Computed values

Calculations on AcOs$_{2}$Si$_{2}$ (I4/mmm) with r²SCAN yield a formation energy of -0.7 eV/atom.
With r2SCAN+rVV10, we obtain for Sr$_{2}$GaGeAs (P2$_{1}$/m) a formation energy of -0.8 eV/atom.
With r²SCAN, we obtain for Sc$_{5}$CoPt$_{2}$In$_{2}$ (P4/mbm) a formation energy of -0.7 eV/atom.
Calculations on MnGeO (Imm2) with r²SCAN yield a formation energy of -1.0 eV/atom.
With r2SCAN+U+rVV10, we obtain for Na2CuHgBr6 (P1) a formation energy of -1.0 eV/atom.
Calculations on Ce$_{4}$N$_{2}$Te$_{2}$Se (C2/m) with r2SCAN+rVV10 yield a formation energy of -1.9 eV/atom.
In experiments on Nd2S3 (Pnma), the formation enthalpy is -1191 kJ/mol (orthorhombic, 298 K). With r²SCAN, we obtain for orthorhombic neodymium(III) sulfide a formation energy of -2.4 eV/atom.
With r2SCAN+rVV10, we obtain for C$_{22}$H$_{24}$CuN$_{4}$O$_{4}$ (P$\bar{1}$) a formation energy of -0.2 eV/atom.
With r2SCAN+U, we obtain for MnTiWO6 (P-31c) a formation energy of -2.5 eV/atom.
Calculations on C$_{30}$H$_{37}$NO$_{6}$ (P1) with r2SCAN+rVV10 yield a formation energy of -0.2 eV/atom.
Calculations on Ca$_{2}$Rh$_{5}$GaSi$_{2}$ (P4/mbm) with r²SCAN yield a formation energy of -0.8 eV/atom.
Calculations on LiAgOsBr6 (P-31c) with r2SCAN+rVV10 yield a formation energy of -0.6 eV/atom.